Simulation summary

a Si dangling bond (backed by two Si and one O) near the interface of Al2O3 on Si(001), 0.6 Å into the Si from interface 2, the lower (001) face of Si against Al2O3, total charge 0, reaction: Si• + H2 → Si-H + H
functional: r2SCAN+rVV10
remark: one path at one site in one model; the released atom ends up bonded, not free; the same calculation in HSE06 missed its lab check
forward barrier: 0.89 eV

gas-phase reaction SiCl4 + HF → SiFCl3 + HCl
functional: transition-state theory on PBE0-D3(BJ)
remark: not checked against measurements; the barrier from the reactants' complex may be much higher
log10 of the rate per molecule in s⁻¹ under 100 Pa of the co-reactant (200 °C): -9.5
log10 of the rate per molecule in s⁻¹ under 100 Pa of the co-reactant (300 °C): -7.2
log10 of the rate per molecule in s⁻¹ under 100 Pa of the co-reactant (400 °C): -5.6

a free-standing (110) film of 6 cation layers cut from tetragonal (P42/nmc) ZrO2, indexed on a 3.6 × 3.6 × 5.2 Å cell, 2×1 cell, bare, held to its symmetry
functional: r2SCAN+rVV10
remark: not checked against measurements; keeps its phase only while its symmetry is held
surface energy (mean of both faces): 2.03 J/m²
energy relative to the bulk monoclinic (P21/c) phase: 618.5 meV per cation
energy above the lowest structure found for this film: 104 meV per cation
magnitude of the difference between its faces' vacuum levels: 0.00 eV

silicon-I, Tc_i, charge 0, spin 1/2, about D2d symmetry, nucleus: Tc with 10 Si at 2.43 to 2.74 Å, part of the defect and with the most spin
functional: hybrid DFT (HSE06)
remark: sensitive to the k-mesh
net spin on the atom (in its Voronoi cell): 0.520 electrons
net s spin on the atom (in its PAW sphere): 0.002 electrons
net p spin on the atom (in its PAW sphere): 0.001 electrons
net d spin on the atom (in its PAW sphere): 0.464 electrons

adsorbate-free GaN(11-20), reaction Be (adatom) + Ga (top layer) → Be (top layer) + Ga (adatom) (incorporation of an adatom), 1.14 nm² supercell
functional: r2SCAN+rVV10
Bader charge of the Be atom (as an adatom): 1.25 e
Bader charge of the Be atom (in the top layer): 1.72 e

beta-gallium oxide (space group C2/m), Ca_Ga, octahedral Ga site, -1 charge state, phonon-carrier scattering neglected, defect concentration 1×10²⁰ cm⁻³, 300 K, RTA
functional: PBEsol (partly with r2SCAN force constants) + T-matrix and Boltzmann transport
remark: the same calculation in r2SCAN missed its lab check on dopants that give free carriers; the defect's scattering is probably a little low
phonon frequency (below which 50% of the heat is carried): 2.1 THz
phonon mean free path (below which 50% of the heat is carried): 71 nm

4H-silicon carbide, C_i–N_i complex, 4H polytype, charge 0, spin 1/2, about C1 symmetry, nucleus: Si with 4 C at 1.84 to 1.89 Å, 2.75 Å from the atom with the most spin
functional: r2SCAN on HSE06 geometries
remark: this charge is never the stable one; the isotropic part lacks core polarization
isotropic ²⁹Si hyperfine coupling a: -109 MHz
axial ²⁹Si hyperfine coupling b (A∥ = a + 2b): -7.09 MHz

TiO2 in the rutile structure with Ti partially replaced by Sc and V (1 and 1, respectively, in 8 formula units), lowest-energy configuration found, zero stress, space group P1
functional: DFT (PBEsol)
remark: not checked against measurements
lowest zone-center optical phonon (24-atom cell, no LO-TO splitting): 96 cm-1
highest zone-center optical phonon (24-atom cell, no LO-TO splitting): 825 cm-1

amorphous InGaZnO4 of low density (5.24 g/cm³), In atom (bonded to 6 O; to 5 O without the defect; 2.73 Å from the defect) at interstitial H (charge -1; as a hydroxyl; nearest metals Ga at 2.6 Å, In at 2.7 Å, In at 2.7 Å, In at 2.9 Å and Zn at 3.0 Å)
functional: DFT (r2SCAN)
remark: not checked against measurements; a learned potential made the glass; metals trap two of the electrons, and in HSE06 such forms are almost never as stable as charge +1; includes a lasting rearrangement of the glass; without the cell's charged background, about 0.2 eV higher per unit of positive charge; with the core hole its sign may differ
initial-state In 1s binding-energy shift (relative to its element's mean in the defect-free film): 0.08 eV
initial-state In 1s binding-energy shift (relative to the same atom without the defect): -0.02 eV

two-atom system of uncharged N and Co in free space, lowest-energy electronic solution found
functional: scalar-relativistic r2SCAN
energy of the next electron configuration found above the lowest (1.1 Å apart): 0.01 eV
energy of the next electron configuration found above the lowest (1.2 Å apart): 0.01 eV
energy of the next electron configuration found above the lowest (1.3 Å apart): 0.03 eV
energy of the next electron configuration found above the lowest (1.4 Å apart): 0.32 eV

amorphous oxide of Ga and Zn in the atomic ratio 1:2, Zn atom (bonded to 4 O; 3.99 Å from the defect) at an O vacancy (charge 0; the missing O was bonded to 1 Ga and 3 Zn; nearest metals Zn at 1.5 Å, Ga at 1.7 Å, Zn at 2.0 Å, Zn at 3.1 Å and Zn at 3.2 Å)
functional: LAK on r2SCAN geometries
remark: such values missed their lab check; a learned potential made the glass
quadrupole coupling C_Q of ⁶⁷Zn: -33.1 MHz

bcc Mo(110)/bcc Mo(110) contact with a bcc W(110) interlayer 4 atomic planes thick, layers bottom-up, max. strain 0.4%, close-packed directions parallel
functional: DFT (PBEsol)
remark: the same calculation in r2SCAN missed its lab check; an idealized interface
work of adhesion (between the W and the upper Mo): 6.70 J/m²

gas-phase reaction SiH3(NsBu2) + NH3 → SiH3(NH2) + HNsBu2
functional: ωB97M-V//PBE0-D3(BJ)
remark: not checked against measurements
reaction enthalpy at 298 K: -4.1 kJ/mol
Gibbs energy of reaction at 298 K and 1 bar: -13 kJ/mol
Gibbs energy of reaction at 500 K and 1 bar: -20 kJ/mol
Gibbs energy of reaction at 700 K and 1 bar: -27 kJ/mol

[Au(NH3)(OH)](aq), linear coordination, spin singlet
functional: B3LYP-D4/C-PCM with 12 explicit outer waters
remark: a structure keeps a stray imaginary mode
mean bond length from Au to ammonia: 2.054 Å
mean bond length from Au to hydroxide: 2.037 Å
number of hydrogen bonds donated to the outer waters: 2
number of hydrogen bonds accepted from the outer waters: 3

WF6 on amorphous SiO2 with 4.1 Si-CH3 groups/nm², not dissociated, surface concentration 0.69E14 cm-2
functional: r2SCAN+rVV10
remark: one small patch, and a learned potential made the glass
net Bader charge on the adsorbate: -0.05 e
vacuum level shift on adsorption: 0.06 eV

zinc-blende SiGe, P_Si–V_Si complex, an ordered alloy, charge 0, spin 1/2, about C1 symmetry, nucleus: Ge with 3 Si at 2.42 to 2.50 Å, 3.64 Å from the atom with the most spin
functional: r2SCAN on HSE06 geometries
remark: the ground state is unsure
net spin on the atom (in its Voronoi cell): 0.055 electrons

gas-phase reaction PMe2(NEtMe) → PMe2 + NEtMe
functional: r2SCAN-D4//PBE0-D3(BJ)
remark: not checked against measurements
bond dissociation enthalpy at 298 K: 256.1 kJ/mol

gaseous NiOI, name: iodooxonickel
functional: CCSD(T)//ωB97X-D3(BJ)
remark: not checked against measurements; lacks the spin-orbit correction
adiabatic ionization energy (the cation is rearranged): 9.34 eV

formation of H* and P* from PH* on the Ru/Si-terminated (110) slab of RuSi in its CsCl-type phase
functional: harmonic transition-state theory on optB88-vdW//rev-vdW-DF2
remark: the same calculation in rev-vdW-DF2 missed its lab check on barriers
log10 of the forward rate constant in s⁻¹ (200 °C): 13.0
log10 of the forward rate constant in s⁻¹ (300 °C): 13.1
log10 of the forward rate constant in s⁻¹ (400 °C): 13.1
log10 of the backward rate constant in s⁻¹ (300 °C, per site at unit coverages): 11.4

the reaction Ru(Me-amd)(CO)2* → Ru(CO)2* + Me-amd* on Al-terminated RuAl(100), Me-amd: N,N'-dimethylacetamidinate
functional: r2SCAN+rVV10//rev-vdW-DF2
remark: the same calculation in rev-vdW-DF2 missed its lab check; no saddle, as the path falls straight to the products
energy of the proposed path's top above the adsorbed reactant: 0.28 eV

C54 TiSi2(001) / 7.7 O atoms per nm² / bcc Mo(110) junction, stack given bottom-up, 4 surface cells matched to 11, strains of up to 2%, close-packed rows twisted 13° from one crystal to the next, shortest axis a, longest axis c
functional: DFT (PBEsol)
remark: the same calculation in r2SCAN missed its lab check; an idealized interface; the parted faces rebuild; a lower structure may exist
work of separation (at the weakest cut): 2.10 J/m²

[Zn(C2H4NO2)(H2O)4]⁺ in aqueous solution, octahedral, singlet, ligand bound by 1 amine N and 1 carboxyl O; ligand, in any protonation state: glycinate
functional: ωB97M-V/SMD//B3LYP-D4 with no outer waters
Wiberg bond order from Zn to the ligand's carboxyl O: 0.13
Wiberg bond order from Zn to the ligand's amine N: 0.16
lowest Wiberg bond order from Zn to water: 0.09
highest Wiberg bond order from Zn to water: 0.11

H3PO2 in water, singlet, protonated at O; ligand, in any protonation state: hypophosphite
functional: ωB97M-V/SMD//B3LYP-D4 with no outer waters
intrinsic atomic orbital charge on the most negative donor atom: -1.08 e
intrinsic atomic orbital charge on the most positive H: 0.438 e

the reaction SiH2N(C(CH3)(NCH(CH3)2))(CH(CH3)2)* → iPr-amd* + SiH2* on Cu(111), iPr-amd: N,N'-diisopropylacetamidinate
functional: optB88-vdW//rev-vdW-DF2
remark: not checked against measurements
reaction energy (each species adsorbed separately): 0.62 eV

an isolated pair of neutral Ba and Os atoms, lowest electronic state found, head-on collision, by centre-of-mass energy
functional: scalar-relativistic LDA
remark: not checked against measurements; lacks spin-orbit coupling, which matters here
distance of closest approach (at 1 eV): 1.825 Å
distance of closest approach (at 3 eV): 1.766 Å
distance of closest approach (at 10 eV): 1.647 Å
distance of closest approach (at 30 eV): 1.476 Å
distance of closest approach (at 100 eV): 1.242 Å

amorphous oxide of Ga and Zn in the atomic ratio 1:5, O atom (of a hydroxyl; neighbours Zn at 1.98 Å (which has 4 O), Zn at 2.04 Å (4 O); H at 0.968 Å; 0.97 Å from the defect) at an O vacancy holding two H (charge +2; as one H on metal and a hydroxyl; the missing O was bonded to 2 Ga and 1 Zn; nearest metals Ga at 1.4 Å, Zn at 1.9 Å, Ga at 2.3 Å, Zn at 3.6 Å and Zn at 3.6 Å)
functional: HSE06 ΔSCF on r2SCAN geometries
remark: a learned potential made the glass; includes a lasting rearrangement of the glass; without the cell's charged background, about 0.2 eV higher per unit of positive charge
core-level O 1s binding-energy shift (relative to its element's mean in the defect-free film): 1.12 eV

elementary step RuCl* → Ru* + Cl* on Ru(0001) in the presence of 11.8 preadsorbed O* per nm², supercell area of 1.02 nm²
functional: harmonic transition-state theory on RPBE//rev-vdW-DF2
remark: the layer rearranges into a higher form than its reference, and a lower one may exist; no saddle, and the path may rise further
log10 of the forward rate constant in s⁻¹ (200 °C): 1.4
log10 of the forward rate constant in s⁻¹ (300 °C): 3.3
log10 of the forward rate constant in s⁻¹ (400 °C): 4.6
log10 of the backward rate constant in s⁻¹ (300 °C, per site at unit coverages): 11.3

Ruddlesden-Popper-type Ca2TiO4, (001) film, ε_biaxial = 0%, SG Pbca, ideal RP axes a ≤ b
functional: r2SCAN+rVV10
remark: this method missed its lab check; r2SCAN+rVV10 missed a lab check of how strain shifts anatase's soft mode
soft-mode frequency along a: 118 cm-1
soft-mode frequency along b: 118 cm-1
soft-mode frequency along c: 270 cm-1
soft-mode share of the ionic permittivity along a: 0.36
soft-mode share of the ionic permittivity along b: 0.36
soft-mode share of the ionic permittivity along c: 0.10

gas-phase dissociation In(MeCp)Me⁺ → InMe⁺ + MeCp
functional: ωB97M-V//ωB97X-D3(BJ)
remark: not checked against measurements
dissociation energy at 0 K: 2.80 eV

gallium phosphide (space group F-43m), stretched along [111], otherwise unconstrained
functional: DFT (PBEsol)
true tensile stress (at 1% tensile strain): 1.56 GPa
true tensile stress (at 2.5% tensile strain): 3.89 GPa
true tensile stress (at 5% tensile strain): 7.44 GPa
true tensile stress (at 7.5% tensile strain): 10.6 GPa
true tensile stress (at 10% tensile strain): 13.2 GPa
true tensile stress (at 12.5% tensile strain): 15.0 GPa

electron-attachment-induced cleavage of vapor-phase FeO2 into neutral FeO and the atomic oxygen anion
functional: CCSD(T)//ωB97X-D3(BJ)
remark: not checked against measurements; some of this molecule's thresholds have a large triples correction; a ground state's spin is unsure
thermochemical threshold energy at 0 K: 2.96 eV

Si2ON2 (space group Cmc21), interstitial Fe
functional: DFT (r2SCAN)
distance from the Fe atom to its nearest neighbour, N (charge -1): 1.99 Å
distance from the Fe atom to its nearest neighbour, N (charge -2): 1.99 Å
distance from the Fe atom to its nearest neighbour, N (charge -3): 2.02 Å